Relaxed structures from a DFT study of an ordered monolayer of the sulfonic acid C12H26O3S (R-SO3H → RSO3* + H*, R = dodecyl, H* on a surface anion) on bare RuO2(110)

They can include metastable forms, forms that only their symmetry keeps from distorting, and reference structures, such as a clean host or a free molecule. Many lattices were held, and may come from another functional. Learned potentials proposed many of the starting structures, and made any amorphous part.

A slab (12 C, 26 H, 27 O, 12 Ru and 1 S atoms), relaxed in rev-vdW-DF2 with the first 12 atoms held:
78
Lattice="0.9744 6.9692 0 -5.1393 3.4846 0 0 0 48" pbc="T T F"
O 0 0 1
O -2.569 1.742 1
Ru -1.285 0.871 2.229
O -0.202 2.467 2.229
Ru -3.854 2.613 2.229
O -2.772 4.21 2.229
Ru -0.797 4.356 2.229
Ru -3.367 6.098 2.229
O -1.393 6.244 2.229
O -3.962 7.986 2.229
O 0 0 3.457
O -2.569 1.742 3.457
O -0.803 4.354 4.142
O -3.366 6.092 4.143
O -0.602 1.878 5.394
Ru 0.485 3.48 5.368
O -3.173 3.623 5.393
Ru -2.084 5.225 5.374
O -0.999 6.827 5.388
Ru 0.971 6.965 5.399
O -3.57 8.567 5.384
Ru -1.6 8.709 5.402
O -0.786 4.341 6.607
O -3.38 6.108 6.623
O 0.961 6.95 7.329
O -1.613 8.702 7.356
O -2.79 4.186 8.502
Ru -0.822 4.332 8.517
Ru -3.354 6.067 8.544
O -1.385 6.222 8.53
O -0.183 2.463 8.607
Ru -0.317 7.842 8.6
O -3.998 7.945 8.639
Ru -2.902 9.549 8.612
O -1.603 8.701 9.685
O -0.002 0.037 9.927
O -1.055 4.365 10.607
O -3.085 5.857 10.697
H 0.519 6.614 10.716
S -1.83 5.402 11.384
H -3.133 2.851 11.703
O -0.967 6.497 11.819
H -4.359 3.87 12.501
C -3.363 3.41 12.626
C -2.328 4.508 12.842
H -3.539 7.859 12.835
H -1.37 4.1 13.204
H -2.665 5.278 13.553
H -2.404 1.88 13.806
C -3.358 2.44 13.811
H 0.637 5.493 13.812
C -3.547 8.419 13.791
H -4.761 5.939 14.053
H -3.385 3.006 14.764
H -2.534 6.885 14.929
C -4.66 6.463 15.025
C -3.49 7.444 14.968
H -0.464 3.544 15.159
H 0.355 7.377 15.25
H -3.453 8.015 15.917
H -3.587 4.878 16.037
C -0.564 0.967 16.205
C -4.537 5.436 16.15
H -1.515 1.528 16.28
H -0.754 5.45 16.445
H -4.457 5.966 17.119
H -3.687 9.868 17.295
C -0.669 5.969 17.421
C 0.503 6.948 17.368
H -1.614 6.533 17.544
H -1.815 3.425 17.586
H -0.418 0.54 18.321
H 0.403 4.378 18.411
C -0.55 4.928 18.534
C -1.718 3.943 18.555
H -2.671 4.462 18.746
H -1.592 3.174 19.334
H -0.478 5.443 19.509
